DFT results

Calculations on CsGaTe2 (P-1) with DFT-PBEsol yield a me* of 0.52 m_0.